{"formula": "reaction SiF₃-OZr(OH)₃ + HF + H₃O⁺ (aqueous Si–O cleavage, Zr silicate cluster model)", "case": "3 more waters included explicitly, 1 mol dm⁻³ etchant with its components already associated, proceeds associatively", "xc": "ωB97M-V/C-PCM//B3LYP-D4", "remark": "this method missed its lab check; includes the metal's uptake of water; the metal may hold too few waters; forms with a further bridge, which can be much lower, were left out", "Gibbs free energy of association of the separated reactants into the reactant complex at 25 °C [kJ mol⁻¹]": -82.7, "Gibbs free energy difference ΔG at 25 °C of transition state 1 (Si-F formation accompanied by H transfer) with respect to the sum of the isolated reactants [kJ mol⁻¹]": -67.3, "Gibbs free energy of the first intermediate (adduct) relative to the separated reactants at 25 °C [kJ mol⁻¹]": -93.6, "Gibbs free energy of the second transition state (H transfer) relative to the separated reactants at 25 °C [kJ mol⁻¹]": -60.1, "Gibbs free energy change from the separated reactants to the second intermediate, an adduct, at 25 °C [kJ mol⁻¹]": -72.5, "ΔG(TS3, Si–O formation) vs. separated reactants at 25 °C [kJ mol⁻¹]": -70.9}
{"formula": "silicon nitride Si-N scission by OH⁻ with N(CH₃)₄⁺ (aqueous, cluster model Si(NH₂)(OH)₂-N(SiH₃)₂)", "case": "3 more waters included explicitly, 1 mol dm⁻³ etchant with its components already associated, proceeds associatively", "xc": "ωB97M-V/C-PCM//B3LYP-D4", "remark": "this method missed its lab check", "Gibbs free energy of association of the separated reactants into the reactant complex at 25 °C [kJ mol⁻¹]": -20.6, "relative Gibbs energy of TS1 (Si-O formation, 25 °C, separated reactants taken as zero) [kJ mol⁻¹]": 32.9, "Gibbs free energy of the first intermediate (adduct) relative to the separated reactants at 25 °C [kJ mol⁻¹]": 8.4, "Gibbs free energy of the second transition state (H transfer) relative to the separated reactants at 25 °C [kJ mol⁻¹]": 33.0, "Gibbs free energy change from the separated reactants to the second intermediate, an adduct, at 25 °C [kJ mol⁻¹]": -5.5, "Gibbs free energy change for forming the third intermediate (adduct) from the isolated reactants at 25 °C [kJ mol⁻¹]": -5.1}
{"formula": "reaction of HF₂⁻(aq) with the low-k SiOCH model cluster Si(CH₃)(OH)₂-OSiH₃ that cleaves the Si–O bond", "case": "with 2 extra explicit water molecules and 1 M etchant, via an associative route", "xc": "r²SCAN-D4/SMD//B3LYP-D4", "remark": "this method missed its lab check", "Gibbs free energy of association of the separated reactants into the reactant complex at 25 °C [kJ mol⁻¹]": 4.7, "relative Gibbs energy of TS1 (Si-F formation, 25 °C, separated reactants taken as zero) [kJ mol⁻¹]": 52.4, "ΔG(INT) vs. separated reactants (adduct, 25 °C) [kJ mol⁻¹]": 41.2, "ΔG(TS2, Si–O cleavage + H transfer) vs. separated reactants at 25 °C [kJ mol⁻¹]": 48.0, "ΔG of the product complex vs. separated reactants (25 °C) [kJ mol⁻¹]": -0.9}
{"formula": "aqueous cleavage of the Si-O bond of Si(OH)3-OC(O)CH3 (a cluster model of deposited SiO2) by water", "case": "+3 explicit H2O, pure H2O, associative", "xc": "LC-ωPBE-D3(BJ)/SMD//B3LYP-D4", "remark": "this method missed its lab check", "Gibbs free energy of association of the separated reactants into the reactant complex at 25 °C [kJ mol⁻¹]": 10.4, "relative Gibbs energy of TS1 (Si-O formation, 25 °C, separated reactants taken as zero) [kJ mol⁻¹]": 41.6, "ΔG(INT) vs. separated reactants (adduct, 25 °C) [kJ mol⁻¹]": 26.6, "ΔG of the product complex vs. separated reactants (25 °C) [kJ mol⁻¹]": -7.1}